Relaxed structures from a DFT study of an adlayer of SiCl on Rh(100)

They can include metastable forms and reference structures, such as a clean host or a free molecule. Learned potentials proposed many of the starting structures, and made any amorphous part.

A slab (ClRh80Si), relaxed in rev-vdW-DF2 with the first 48 atoms held:
82
Lattice="10.7803 0 0 0 10.7803 0 0 0 25" pbc="T T F"
Rh 0 0 6
Rh 2.695 0 6
Rh 5.39 0 6
Rh 8.085 0 6
Rh 0 2.695 6
Rh 2.695 2.695 6
Rh 5.39 2.695 6
Rh 8.085 2.695 6
Rh 0 5.39 6
Rh 2.695 5.39 6
Rh 5.39 5.39 6
Rh 8.085 5.39 6
Rh 0 8.085 6
Rh 2.695 8.085 6
Rh 5.39 8.085 6
Rh 8.085 8.085 6
Rh 1.347 1.347 7.906
Rh 4.043 1.347 7.906
Rh 6.738 1.347 7.906
Rh 9.433 1.347 7.906
Rh 1.347 4.043 7.906
Rh 4.043 4.043 7.906
Rh 6.738 4.043 7.906
Rh 9.433 4.043 7.906
Rh 1.347 6.738 7.906
Rh 4.043 6.738 7.906
Rh 6.738 6.738 7.906
Rh 9.433 6.738 7.906
Rh 1.347 9.433 7.906
Rh 4.043 9.433 7.906
Rh 6.738 9.433 7.906
Rh 9.433 9.433 7.906
Rh 0 0 9.811
Rh 2.695 0 9.811
Rh 5.39 0 9.811
Rh 8.085 0 9.811
Rh 0 2.695 9.811
Rh 2.695 2.695 9.811
Rh 5.39 2.695 9.811
Rh 8.085 2.695 9.811
Rh 0 5.39 9.811
Rh 2.695 5.39 9.811
Rh 5.39 5.39 9.811
Rh 8.085 5.39 9.811
Rh 0 8.085 9.811
Rh 2.695 8.085 9.811
Rh 5.39 8.085 9.811
Rh 8.085 8.085 9.811
Rh 4.043 1.345 11.735
Rh 9.433 1.348 11.738
Rh 1.356 1.356 11.719
Rh 6.729 1.356 11.719
Rh 1.345 4.043 11.735
Rh 4.043 4.043 11.727
Rh 6.74 4.043 11.735
Rh 9.433 4.043 11.739
Rh 1.356 6.729 11.719
Rh 4.043 6.74 11.735
Rh 6.729 6.729 11.719
Rh 9.433 6.737 11.738
Rh 1.348 9.433 11.738
Rh 4.043 9.433 11.739
Rh 6.737 9.433 11.738
Rh 9.433 9.433 11.747
Rh 0.02 0.02 13.603
Rh 2.699 0.006 13.555
Rh 5.386 0.006 13.555
Rh 8.065 0.02 13.603
Rh 0.006 2.699 13.556
Rh 2.694 2.694 13.554
Rh 5.391 2.694 13.554
Rh 8.079 2.699 13.556
Rh 0.006 5.386 13.556
Rh 2.694 5.391 13.554
Rh 5.391 5.391 13.554
Rh 8.079 5.386 13.555
Rh 0.02 8.065 13.603
Rh 2.699 8.079 13.556
Rh 5.386 8.079 13.556
Rh 8.065 8.065 13.603
Si 9.433 9.433 14.988
Cl 9.432 9.438 17.052

A slab (Cl4Rh80Si4), relaxed in rev-vdW-DF2 with the first 48 atoms held:
88
Lattice="10.7803 0 0 0 10.7803 0 0 0 25" pbc="T T F"
Rh 0 0 6
Rh 2.695 0 6
Rh 5.39 0 6
Rh 8.085 0 6
Rh 0 2.695 6
Rh 2.695 2.695 6
Rh 5.39 2.695 6
Rh 8.085 2.695 6
Rh 0 5.39 6
Rh 2.695 5.39 6
Rh 5.39 5.39 6
Rh 8.085 5.39 6
Rh 0 8.085 6
Rh 2.695 8.085 6
Rh 5.39 8.085 6
Rh 8.085 8.085 6
Rh 1.347 1.347 7.906
Rh 4.043 1.347 7.906
Rh 6.738 1.347 7.906
Rh 9.433 1.347 7.906
Rh 1.347 4.043 7.906
Rh 4.043 4.043 7.906
Rh 6.738 4.043 7.906
Rh 9.433 4.043 7.906
Rh 1.347 6.738 7.906
Rh 4.043 6.738 7.906
Rh 6.738 6.738 7.906
Rh 9.433 6.738 7.906
Rh 1.347 9.433 7.906
Rh 4.043 9.433 7.906
Rh 6.738 9.433 7.906
Rh 9.433 9.433 7.906
Rh 0 0 9.811
Rh 2.695 0 9.811
Rh 5.39 0 9.811
Rh 8.085 0 9.811
Rh 0 2.695 9.811
Rh 2.695 2.695 9.811
Rh 5.39 2.695 9.811
Rh 8.085 2.695 9.811
Rh 0 5.39 9.811
Rh 2.695 5.39 9.811
Rh 5.39 5.39 9.811
Rh 8.085 5.39 9.811
Rh 0 8.085 9.811
Rh 2.695 8.085 9.811
Rh 5.39 8.085 9.811
Rh 8.085 8.085 9.811
Rh 1.348 1.345 11.748
Rh 6.738 1.345 11.748
Rh 4.043 1.36 11.722
Rh 9.433 1.36 11.722
Rh 4.043 4.041 11.739
Rh 9.433 4.041 11.739
Rh 1.348 4.059 11.706
Rh 6.738 4.059 11.706
Rh 1.347 6.74 11.739
Rh 4.043 6.722 11.706
Rh 6.738 6.74 11.739
Rh 9.433 6.722 11.706
Rh 1.347 9.42 11.722
Rh 4.043 9.435 11.748
Rh 6.738 9.42 11.722
Rh 9.433 9.435 11.748
Rh 0 5.39 13.55
Rh 2.695 5.39 13.55
Rh 5.39 5.39 13.55
Rh 8.085 5.39 13.55
Rh 0.009 2.723 13.593
Rh 2.686 2.723 13.593
Rh 5.4 2.723 13.593
Rh 8.076 2.723 13.593
Rh 2.704 8.057 13.594
Rh 5.381 8.057 13.594
Rh 8.095 8.057 13.594
Rh 10.771 8.057 13.594
Rh 0 0 13.652
Rh 2.695 0 13.652
Rh 5.39 0 13.652
Rh 8.085 0 13.652
Si 4.043 1.374 15.031
Si 9.433 1.374 15.031
Si 1.347 9.407 15.031
Si 6.738 9.407 15.031
Cl 4.042 1.473 17.083
Cl 9.432 1.473 17.083
Cl 1.347 9.31 17.083
Cl 6.737 9.311 17.083

A slab (Cl4Rh80Si4), relaxed in rev-vdW-DF2 with the first 48 atoms held:
88
Lattice="10.7803 0 0 0 10.7803 0 0 0 25" pbc="T T F"
Rh 0 0 6
Rh 2.695 0 6
Rh 5.39 0 6
Rh 8.085 0 6
Rh 0 2.695 6
Rh 2.695 2.695 6
Rh 5.39 2.695 6
Rh 8.085 2.695 6
Rh 0 5.39 6
Rh 2.695 5.39 6
Rh 5.39 5.39 6
Rh 8.085 5.39 6
Rh 0 8.085 6
Rh 2.695 8.085 6
Rh 5.39 8.085 6
Rh 8.085 8.085 6
Rh 1.347 1.347 7.906
Rh 4.043 1.347 7.906
Rh 6.738 1.347 7.906
Rh 9.433 1.347 7.906
Rh 1.347 4.043 7.906
Rh 4.043 4.043 7.906
Rh 6.738 4.043 7.906
Rh 9.433 4.043 7.906
Rh 1.347 6.738 7.906
Rh 4.043 6.738 7.906
Rh 6.738 6.738 7.906
Rh 9.433 6.738 7.906
Rh 1.347 9.433 7.906
Rh 4.043 9.433 7.906
Rh 6.738 9.433 7.906
Rh 9.433 9.433 7.906
Rh 0 0 9.811
Rh 2.695 0 9.811
Rh 5.39 0 9.811
Rh 8.085 0 9.811
Rh 0 2.695 9.811
Rh 2.695 2.695 9.811
Rh 5.39 2.695 9.811
Rh 8.085 2.695 9.811
Rh 0 5.39 9.811
Rh 2.695 5.39 9.811
Rh 5.39 5.39 9.811
Rh 8.085 5.39 9.811
Rh 0 8.085 9.811
Rh 2.695 8.085 9.811
Rh 5.39 8.085 9.811
Rh 8.085 8.085 9.811
Rh 1.347 1.347 11.714
Rh 4.044 1.347 11.744
Rh 6.738 1.347 11.708
Rh 9.432 1.348 11.744
Rh 1.346 4.043 11.744
Rh 4.043 4.043 11.714
Rh 6.738 4.042 11.744
Rh 9.433 4.043 11.708
Rh 1.347 6.737 11.708
Rh 4.042 6.739 11.744
Rh 6.738 6.738 11.714
Rh 9.434 6.737 11.744
Rh 1.349 9.432 11.744
Rh 4.043 9.433 11.708
Rh 6.737 9.434 11.744
Rh 9.433 9.433 11.714
Rh 5.39 0 13.553
Rh 8.065 0.021 13.595
Rh 5.411 2.675 13.595
Rh 8.085 2.695 13.553
Rh 10.759 2.716 13.594
Rh 0 5.39 13.553
Rh 2.675 5.411 13.595
Rh 8.106 5.369 13.594
Rh 0.021 8.065 13.594
Rh 2.695 8.085 13.553
Rh 5.369 8.105 13.594
Rh 2.716 10.759 13.594
Rh 0 0 13.655
Rh 2.695 2.694 13.653
Rh 5.391 5.39 13.653
Rh 8.085 8.085 13.654
Si 1.347 1.347 15.036
Si 4.042 4.043 15.035
Si 6.739 6.739 15.036
Si 9.433 9.433 15.036
Cl 1.347 1.346 17.09
Cl 4.042 4.043 17.089
Cl 6.738 6.74 17.09
Cl 9.431 9.433 17.09

A slab (Cl4Rh80Si4), relaxed in rev-vdW-DF2 with the first 48 atoms held:
88
Lattice="10.7803 0 0 0 10.7803 0 0 0 25" pbc="T T F"
Rh 0 0 6
Rh 2.695 0 6
Rh 5.39 0 6
Rh 8.085 0 6
Rh 0 2.695 6
Rh 2.695 2.695 6
Rh 5.39 2.695 6
Rh 8.085 2.695 6
Rh 0 5.39 6
Rh 2.695 5.39 6
Rh 5.39 5.39 6
Rh 8.085 5.39 6
Rh 0 8.085 6
Rh 2.695 8.085 6
Rh 5.39 8.085 6
Rh 8.085 8.085 6
Rh 1.347 1.347 7.906
Rh 4.043 1.347 7.906
Rh 6.738 1.347 7.906
Rh 9.433 1.347 7.906
Rh 1.347 4.043 7.906
Rh 4.043 4.043 7.906
Rh 6.738 4.043 7.906
Rh 9.433 4.043 7.906
Rh 1.347 6.738 7.906
Rh 4.043 6.738 7.906
Rh 6.738 6.738 7.906
Rh 9.433 6.738 7.906
Rh 1.347 9.433 7.906
Rh 4.043 9.433 7.906
Rh 6.738 9.433 7.906
Rh 9.433 9.433 7.906
Rh 0 0 9.811
Rh 2.695 0 9.811
Rh 5.39 0 9.811
Rh 8.085 0 9.811
Rh 0 2.695 9.811
Rh 2.695 2.695 9.811
Rh 5.39 2.695 9.811
Rh 8.085 2.695 9.811
Rh 0 5.39 9.811
Rh 2.695 5.39 9.811
Rh 5.39 5.39 9.811
Rh 8.085 5.39 9.811
Rh 0 8.085 9.811
Rh 2.695 8.085 9.811
Rh 5.39 8.085 9.811
Rh 8.085 8.085 9.811
Rh 1.364 1.347 11.705
Rh 4.043 1.347 11.74
Rh 6.721 1.347 11.705
Rh 9.433 1.347 11.735
Rh 1.345 4.045 11.745
Rh 4.043 4.026 11.705
Rh 6.74 4.045 11.745
Rh 9.433 4.032 11.724
Rh 1.358 6.738 11.724
Rh 4.043 6.738 11.735
Rh 6.727 6.738 11.724
Rh 1.345 9.431 11.745
Rh 4.043 9.45 11.705
Rh 6.74 9.431 11.745
Rh 9.433 9.444 11.724
Rh 9.433 6.738 11.756
Rh 0.015 0.022 13.59
Rh 2.702 0.007 13.553
Rh 5.383 0.007 13.553
Rh 8.07 0.022 13.59
Rh 0.015 2.673 13.59
Rh 2.702 2.688 13.553
Rh 5.383 2.688 13.553
Rh 8.07 2.673 13.59
Rh 2.717 5.375 13.59
Rh 5.368 5.375 13.59
Rh 2.717 8.1 13.59
Rh 5.368 8.1 13.59
Rh 0.012 5.378 13.659
Rh 8.073 5.378 13.659
Rh 0.012 8.097 13.659
Rh 8.073 8.097 13.659
Si 9.433 4.011 15.033
Si 1.379 6.738 15.033
Si 6.706 6.738 15.033
Si 9.433 9.464 15.033
Cl 9.432 3.898 17.085
Cl 1.492 6.738 17.085
Cl 6.592 6.738 17.085
Cl 9.432 9.579 17.085

A slab (Cl4Rh80Si4), relaxed in rev-vdW-DF2 with the first 48 atoms held:
88
Lattice="10.7803 0 0 0 10.7803 0 0 0 25" pbc="T T F"
Rh 0 0 6
Rh 2.695 0 6
Rh 5.39 0 6
Rh 8.085 0 6
Rh 0 2.695 6
Rh 2.695 2.695 6
Rh 5.39 2.695 6
Rh 8.085 2.695 6
Rh 0 5.39 6
Rh 2.695 5.39 6
Rh 5.39 5.39 6
Rh 8.085 5.39 6
Rh 0 8.085 6
Rh 2.695 8.085 6
Rh 5.39 8.085 6
Rh 8.085 8.085 6
Rh 1.347 1.347 7.906
Rh 4.043 1.347 7.906
Rh 6.738 1.347 7.906
Rh 9.433 1.347 7.906
Rh 1.347 4.043 7.906
Rh 4.043 4.043 7.906
Rh 6.738 4.043 7.906
Rh 9.433 4.043 7.906
Rh 1.347 6.738 7.906
Rh 4.043 6.738 7.906
Rh 6.738 6.738 7.906
Rh 9.433 6.738 7.906
Rh 1.347 9.433 7.906
Rh 4.043 9.433 7.906
Rh 6.738 9.433 7.906
Rh 9.433 9.433 7.906
Rh 0 0 9.811
Rh 2.695 0 9.811
Rh 5.39 0 9.811
Rh 8.085 0 9.811
Rh 0 2.695 9.811
Rh 2.695 2.695 9.811
Rh 5.39 2.695 9.811
Rh 8.085 2.695 9.811
Rh 0 5.39 9.811
Rh 2.695 5.39 9.811
Rh 5.39 5.39 9.811
Rh 8.085 5.39 9.811
Rh 0 8.085 9.811
Rh 2.695 8.085 9.811
Rh 5.39 8.085 9.811
Rh 8.085 8.085 9.811
Rh 1.346 1.345 11.744
Rh 6.739 1.345 11.744
Rh 4.042 1.363 11.717
Rh 9.433 1.36 11.712
Rh 1.348 4.043 11.7
Rh 4.043 4.047 11.738
Rh 6.738 4.043 11.7
Rh 9.433 4.038 11.738
Rh 1.349 6.74 11.744
Rh 4.043 6.725 11.712
Rh 6.737 6.74 11.744
Rh 9.433 6.722 11.717
Rh 1.347 9.432 11.719
Rh 4.043 9.436 11.747
Rh 6.738 9.433 11.719
Rh 9.433 9.429 11.747
Rh 8.102 0.017 13.594
Rh 10.764 0.017 13.594
Rh 2.681 2.728 13.592
Rh 5.405 2.728 13.591
Rh 8.09 2.693 13.55
Rh 10.775 2.693 13.551
Rh 0.015 5.357 13.591
Rh 2.7 5.392 13.551
Rh 5.385 5.392 13.55
Rh 8.071 5.357 13.591
Rh 2.712 8.068 13.594
Rh 5.374 8.068 13.594
Rh 2.687 0.01 13.654
Rh 5.398 0.01 13.655
Rh 0.008 8.075 13.655
Rh 8.077 8.076 13.654
Si 4.042 1.382 15.028
Si 9.433 6.703 15.028
Si 1.347 9.433 15.036
Si 6.737 9.433 15.036
Cl 4.042 1.505 17.08
Cl 9.433 6.58 17.08
Cl 1.347 9.434 17.09
Cl 6.737 9.432 17.09

A slab (Cl6Rh80Si6), relaxed in rev-vdW-DF2 with the first 48 atoms held:
92
Lattice="10.7803 0 0 0 10.7803 0 0 0 25" pbc="T T F"
Rh 0 0 6
Rh 2.695 0 6
Rh 5.39 0 6
Rh 8.085 0 6
Rh 0 2.695 6
Rh 2.695 2.695 6
Rh 5.39 2.695 6
Rh 8.085 2.695 6
Rh 0 5.39 6
Rh 2.695 5.39 6
Rh 5.39 5.39 6
Rh 8.085 5.39 6
Rh 0 8.085 6
Rh 2.695 8.085 6
Rh 5.39 8.085 6
Rh 8.085 8.085 6
Rh 1.347 1.347 7.906
Rh 4.043 1.347 7.906
Rh 6.738 1.347 7.906
Rh 9.433 1.347 7.906
Rh 1.347 4.043 7.906
Rh 4.043 4.043 7.906
Rh 6.738 4.043 7.906
Rh 9.433 4.043 7.906
Rh 1.347 6.738 7.906
Rh 4.043 6.738 7.906
Rh 6.738 6.738 7.906
Rh 9.433 6.738 7.906
Rh 1.347 9.433 7.906
Rh 4.043 9.433 7.906
Rh 6.738 9.433 7.906
Rh 9.433 9.433 7.906
Rh 0 0 9.811
Rh 2.695 0 9.811
Rh 5.39 0 9.811
Rh 8.085 0 9.811
Rh 0 2.695 9.811
Rh 2.695 2.695 9.811
Rh 5.39 2.695 9.811
Rh 8.085 2.695 9.811
Rh 0 5.39 9.811
Rh 2.695 5.39 9.811
Rh 5.39 5.39 9.811
Rh 8.085 5.39 9.811
Rh 0 8.085 9.811
Rh 2.695 8.085 9.811
Rh 5.39 8.085 9.811
Rh 8.085 8.085 9.811
Rh 1.348 1.347 11.744
Rh 4.036 1.341 11.694
Rh 6.74 1.349 11.746
Rh 9.44 1.341 11.707
Rh 1.354 4.035 11.707
Rh 4.044 4.045 11.746
Rh 6.733 4.038 11.711
Rh 1.346 6.736 11.746
Rh 4.036 6.745 11.707
Rh 9.438 6.742 11.711
Rh 1.354 9.44 11.694
Rh 4.042 9.433 11.744
Rh 6.73 9.439 11.707
Rh 9.431 9.431 11.746
Rh 9.433 4.042 11.755
Rh 6.737 6.738 11.755
Rh 2.695 0 13.549
Rh 5.367 0.021 13.587
Rh 8.085 0 13.643
Rh 0.014 2.681 13.646
Rh 2.716 2.672 13.587
Rh 5.375 2.68 13.587
Rh 8.081 2.692 13.646
Rh 0.003 5.394 13.646
Rh 2.695 5.39 13.643
Rh 5.387 5.386 13.646
Rh 8.085 5.39 13.646
Rh 0.015 8.101 13.587
Rh 2.674 8.108 13.587
Rh 5.376 8.099 13.646
Rh 8.089 8.088 13.646
Rh 0.023 10.76 13.587
Si 9.445 1.333 15.047
Si 1.362 4.03 15.047
Si 6.727 4.032 15.05
Si 9.444 6.748 15.049
Si 4.028 6.751 15.047
Si 6.725 9.447 15.047
Cl 9.506 1.269 17.097
Cl 1.426 3.969 17.097
Cl 6.673 3.978 17.101
Cl 3.964 6.812 17.098
Cl 9.497 6.803 17.101
Cl 6.664 9.511 17.098

A slab (Cl6Rh80Si6), relaxed in rev-vdW-DF2 with the first 48 atoms held:
92
Lattice="10.7803 0 0 0 10.7803 0 0 0 25" pbc="T T F"
Rh 0 0 6
Rh 2.695 0 6
Rh 5.39 0 6
Rh 8.085 0 6
Rh 0 2.695 6
Rh 2.695 2.695 6
Rh 5.39 2.695 6
Rh 8.085 2.695 6
Rh 0 5.39 6
Rh 2.695 5.39 6
Rh 5.39 5.39 6
Rh 8.085 5.39 6
Rh 0 8.085 6
Rh 2.695 8.085 6
Rh 5.39 8.085 6
Rh 8.085 8.085 6
Rh 1.347 1.347 7.906
Rh 4.043 1.347 7.906
Rh 6.738 1.347 7.906
Rh 9.433 1.347 7.906
Rh 1.347 4.043 7.906
Rh 4.043 4.043 7.906
Rh 6.738 4.043 7.906
Rh 9.433 4.043 7.906
Rh 1.347 6.738 7.906
Rh 4.043 6.738 7.906
Rh 6.738 6.738 7.906
Rh 9.433 6.738 7.906
Rh 1.347 9.433 7.906
Rh 4.043 9.433 7.906
Rh 6.738 9.433 7.906
Rh 9.433 9.433 7.906
Rh 0 0 9.811
Rh 2.695 0 9.811
Rh 5.39 0 9.811
Rh 8.085 0 9.811
Rh 0 2.695 9.811
Rh 2.695 2.695 9.811
Rh 5.39 2.695 9.811
Rh 8.085 2.695 9.811
Rh 0 5.39 9.811
Rh 2.695 5.39 9.811
Rh 5.39 5.39 9.811
Rh 8.085 5.39 9.811
Rh 0 8.085 9.811
Rh 2.695 8.085 9.811
Rh 5.39 8.085 9.811
Rh 8.085 8.085 9.811
Rh 1.348 1.347 11.701
Rh 6.738 1.348 11.701
Rh 1.347 4.039 11.749
Rh 6.738 4.039 11.749
Rh 4.043 4.055 11.721
Rh 9.433 4.055 11.721
Rh 1.347 6.737 11.68
Rh 4.042 6.738 11.738
Rh 6.738 6.738 11.68
Rh 9.433 6.738 11.739
Rh 1.348 9.437 11.749
Rh 4.043 9.421 11.721
Rh 6.738 9.436 11.749
Rh 9.433 9.42 11.721
Rh 4.043 1.347 11.756
Rh 9.432 1.347 11.756
Rh 0.004 2.701 13.648
Rh 2.692 2.701 13.648
Rh 5.394 2.701 13.648
Rh 8.082 2.701 13.649
Rh 0.013 5.414 13.585
Rh 2.682 5.413 13.585
Rh 5.403 5.414 13.586
Rh 8.072 5.413 13.585
Rh 0.013 8.062 13.586
Rh 2.682 8.062 13.585
Rh 5.403 8.061 13.586
Rh 8.072 8.062 13.586
Rh 0.004 10.775 13.647
Rh 2.692 10.774 13.648
Rh 5.394 10.774 13.648
Rh 8.082 10.774 13.648
Si 4.044 4.073 15.026
Si 9.433 4.072 15.027
Si 4.043 9.402 15.027
Si 9.433 9.402 15.027
Si 1.348 1.348 15.072
Si 6.737 1.348 15.072
Cl 1.348 1.348 17.122
Cl 6.736 1.348 17.123
Cl 4.043 4.204 17.075
Cl 9.433 4.203 17.076
Cl 4.043 9.272 17.076
Cl 9.433 9.275 17.077

A slab (Cl6Rh80Si6), relaxed in rev-vdW-DF2 with the first 48 atoms held:
92
Lattice="10.7803 0 0 0 10.7803 0 0 0 25" pbc="T T F"
Rh 0 0 6
Rh 2.695 0 6
Rh 5.39 0 6
Rh 8.085 0 6
Rh 0 2.695 6
Rh 2.695 2.695 6
Rh 5.39 2.695 6
Rh 8.085 2.695 6
Rh 0 5.39 6
Rh 2.695 5.39 6
Rh 5.39 5.39 6
Rh 8.085 5.39 6
Rh 0 8.085 6
Rh 2.695 8.085 6
Rh 5.39 8.085 6
Rh 8.085 8.085 6
Rh 1.347 1.347 7.906
Rh 4.043 1.347 7.906
Rh 6.738 1.347 7.906
Rh 9.433 1.347 7.906
Rh 1.347 4.043 7.906
Rh 4.043 4.043 7.906
Rh 6.738 4.043 7.906
Rh 9.433 4.043 7.906
Rh 1.347 6.738 7.906
Rh 4.043 6.738 7.906
Rh 6.738 6.738 7.906
Rh 9.433 6.738 7.906
Rh 1.347 9.433 7.906
Rh 4.043 9.433 7.906
Rh 6.738 9.433 7.906
Rh 9.433 9.433 7.906
Rh 0 0 9.811
Rh 2.695 0 9.811
Rh 5.39 0 9.811
Rh 8.085 0 9.811
Rh 0 2.695 9.811
Rh 2.695 2.695 9.811
Rh 5.39 2.695 9.811
Rh 8.085 2.695 9.811
Rh 0 5.39 9.811
Rh 2.695 5.39 9.811
Rh 5.39 5.39 9.811
Rh 8.085 5.39 9.811
Rh 0 8.085 9.811
Rh 2.695 8.085 9.811
Rh 5.39 8.085 9.811
Rh 8.085 8.085 9.811
Rh 1.347 1.347 11.696
Rh 4.041 1.348 11.748
Rh 6.738 1.347 11.687
Rh 9.434 1.348 11.748
Rh 1.347 4.041 11.748
Rh 4.043 4.043 11.716
Rh 6.738 4.044 11.748
Rh 9.433 4.043 11.716
Rh 1.348 6.738 11.687
Rh 4.044 6.738 11.748
Rh 6.738 6.738 11.696
Rh 9.431 6.738 11.748
Rh 1.347 9.434 11.748
Rh 4.043 9.433 11.716
Rh 6.738 9.431 11.748
Rh 9.433 9.433 11.716
Rh 5.408 0.018 13.591
Rh 8.067 0.018 13.591
Rh 2.697 2.697 13.644
Rh 5.409 2.677 13.591
Rh 8.067 2.677 13.591
Rh 10.778 2.698 13.644
Rh 0.018 5.409 13.591
Rh 2.677 5.408 13.591
Rh 5.388 5.388 13.644
Rh 8.088 5.388 13.644
Rh 0.018 8.067 13.591
Rh 2.677 8.067 13.591
Rh 5.388 8.088 13.644
Rh 8.088 8.088 13.644
Rh 2.697 10.778 13.644
Rh 10.778 10.778 13.644
Si 4.043 4.043 15.032
Si 9.433 4.042 15.032
Si 4.043 9.433 15.031
Si 9.433 9.433 15.032
Si 1.347 1.348 15.068
Si 6.737 6.738 15.068
Cl 1.349 1.347 17.117
Cl 4.043 4.042 17.085
Cl 9.434 4.041 17.085
Cl 6.739 6.738 17.117
Cl 4.044 9.432 17.084
Cl 9.433 9.432 17.085

A slab (Cl8Rh80Si8), relaxed in rev-vdW-DF2 with the first 48 atoms held:
96
Lattice="10.7803 0 0 0 10.7803 0 0 0 25" pbc="T T F"
Rh 0 0 6
Rh 2.695 0 6
Rh 5.39 0 6
Rh 8.085 0 6
Rh 0 2.695 6
Rh 2.695 2.695 6
Rh 5.39 2.695 6
Rh 8.085 2.695 6
Rh 0 5.39 6
Rh 2.695 5.39 6
Rh 5.39 5.39 6
Rh 8.085 5.39 6
Rh 0 8.085 6
Rh 2.695 8.085 6
Rh 5.39 8.085 6
Rh 8.085 8.085 6
Rh 1.347 1.347 7.906
Rh 4.043 1.347 7.906
Rh 6.738 1.347 7.906
Rh 9.433 1.347 7.906
Rh 1.347 4.043 7.906
Rh 4.043 4.043 7.906
Rh 6.738 4.043 7.906
Rh 9.433 4.043 7.906
Rh 1.347 6.738 7.906
Rh 4.043 6.738 7.906
Rh 6.738 6.738 7.906
Rh 9.433 6.738 7.906
Rh 1.347 9.433 7.906
Rh 4.043 9.433 7.906
Rh 6.738 9.433 7.906
Rh 9.433 9.433 7.906
Rh 0 0 9.811
Rh 2.695 0 9.811
Rh 5.39 0 9.811
Rh 8.085 0 9.811
Rh 0 2.695 9.811
Rh 2.695 2.695 9.811
Rh 5.39 2.695 9.811
Rh 8.085 2.695 9.811
Rh 0 5.39 9.811
Rh 2.695 5.39 9.811
Rh 5.39 5.39 9.811
Rh 8.085 5.39 9.811
Rh 0 8.085 9.811
Rh 2.695 8.085 9.811
Rh 5.39 8.085 9.811
Rh 8.085 8.085 9.811
Rh 4.043 1.347 11.698
Rh 9.433 1.348 11.698
Rh 1.347 4.043 11.698
Rh 6.738 4.043 11.698
Rh 4.043 6.738 11.698
Rh 9.433 6.738 11.698
Rh 1.348 9.433 11.698
Rh 6.738 9.433 11.698
Rh 1.347 1.347 11.752
Rh 6.738 1.347 11.752
Rh 4.043 4.043 11.752
Rh 9.433 4.043 11.752
Rh 1.347 6.738 11.752
Rh 6.738 6.738 11.752
Rh 4.043 9.433 11.752
Rh 9.433 9.433 11.752
Rh 0 0 13.636
Rh 2.695 0 13.637
Rh 5.391 0 13.636
Rh 8.085 0 13.636
Rh 0 2.695 13.635
Rh 2.695 2.695 13.635
Rh 5.39 2.695 13.635
Rh 8.085 2.695 13.636
Rh 0 5.39 13.635
Rh 2.695 5.39 13.636
Rh 5.39 5.39 13.636
Rh 8.085 5.39 13.636
Rh 0 8.085 13.636
Rh 2.695 8.085 13.636
Rh 5.39 8.085 13.636
Rh 8.085 8.085 13.636
Si 4.042 1.346 15.06
Si 9.433 1.348 15.06
Si 1.347 4.043 15.06
Si 6.738 4.043 15.06
Si 4.042 6.737 15.061
Si 9.433 6.738 15.06
Si 1.347 9.433 15.062
Si 6.738 9.433 15.061
Cl 4.044 1.347 17.11
Cl 9.433 1.348 17.11
Cl 1.349 4.042 17.11
Cl 6.739 4.042 17.11
Cl 4.042 6.737 17.111
Cl 9.434 6.736 17.11
Cl 1.347 9.432 17.111
Cl 6.741 9.432 17.111

A slab (Cl8Rh80Si8), relaxed in rev-vdW-DF2 with the first 48 atoms held:
96
Lattice="10.7803 0 0 0 10.7803 0 0 0 25" pbc="T T F"
Rh 0 0 6
Rh 2.695 0 6
Rh 5.39 0 6
Rh 8.085 0 6
Rh 0 2.695 6
Rh 2.695 2.695 6
Rh 5.39 2.695 6
Rh 8.085 2.695 6
Rh 0 5.39 6
Rh 2.695 5.39 6
Rh 5.39 5.39 6
Rh 8.085 5.39 6
Rh 0 8.085 6
Rh 2.695 8.085 6
Rh 5.39 8.085 6
Rh 8.085 8.085 6
Rh 1.347 1.347 7.906
Rh 4.043 1.347 7.906
Rh 6.738 1.347 7.906
Rh 9.433 1.347 7.906
Rh 1.347 4.043 7.906
Rh 4.043 4.043 7.906
Rh 6.738 4.043 7.906
Rh 9.433 4.043 7.906
Rh 1.347 6.738 7.906
Rh 4.043 6.738 7.906
Rh 6.738 6.738 7.906
Rh 9.433 6.738 7.906
Rh 1.347 9.433 7.906
Rh 4.043 9.433 7.906
Rh 6.738 9.433 7.906
Rh 9.433 9.433 7.906
Rh 0 0 9.811
Rh 2.695 0 9.811
Rh 5.39 0 9.811
Rh 8.085 0 9.811
Rh 0 2.695 9.811
Rh 2.695 2.695 9.811
Rh 5.39 2.695 9.811
Rh 8.085 2.695 9.811
Rh 0 5.39 9.811
Rh 2.695 5.39 9.811
Rh 5.39 5.39 9.811
Rh 8.085 5.39 9.811
Rh 0 8.085 9.811
Rh 2.695 8.085 9.811
Rh 5.39 8.085 9.811
Rh 8.085 8.085 9.811
Rh 4.043 1.33 11.704
Rh 1.343 1.354 11.722
Rh 6.743 1.355 11.722
Rh 9.433 1.353 11.678
Rh 1.361 4.038 11.697
Rh 4.043 4.049 11.742
Rh 6.724 4.038 11.697
Rh 9.433 4.042 11.739
Rh 9.432 6.726 11.682
Rh 4.042 6.761 11.728
Rh 1.361 9.428 11.719
Rh 6.724 9.427 11.719
Rh 9.433 9.427 11.735
Rh 1.36 6.743 11.751
Rh 6.725 6.743 11.751
Rh 4.043 9.433 11.775
Rh 8.101 0.014 13.606
Rh 10.765 0.014 13.607
Rh 0.009 2.691 13.616
Rh 2.711 2.686 13.573
Rh 5.375 2.685 13.573
Rh 8.078 2.691 13.616
Rh 0.004 5.382 13.621
Rh 2.69 5.377 13.637
Rh 5.395 5.376 13.637
Rh 8.081 5.382 13.621
Rh 8.104 8.065 13.611
Rh 10.763 8.064 13.611
Rh 2.659 0.047 13.658
Rh 5.426 0.047 13.66
Rh 2.675 8.085 13.839
Rh 5.41 8.084 13.837
Si 9.433 1.376 15.047
Si 1.347 4.019 15.038
Si 6.739 4.019 15.039
Si 4.043 6.587 15.128
Si 9.433 6.694 15.051
Si 1.149 9.44 15.088
Si 6.936 9.44 15.088
Si 4.043 9.62 15.093
Cl 9.434 1.469 17.092
Cl 1.419 3.922 17.085
Cl 6.666 3.921 17.086
Cl 9.433 6.552 17.096
Cl 0.818 9.402 17.112
Cl 7.266 9.4 17.113
Cl 4.044 10.014 17.109
Cl 4.043 6.473 17.176
